Calculated properties

rhodium in Fm-3m, no. 225, solute element Mn at the (111)-oriented free surface, (332) vicinal, no reconstruction, step B (close-packed, triangular microfacet), 12.3 Å terraces, Mn_ad on the terrace (fcc hollow), 1 Mn/8.0 Å of step
functional: PBEsol
remark: not checked against measurements; on a coarse k-mesh
relative energy ΔE with respect to the preferred terrace adatom site: 0.06 eV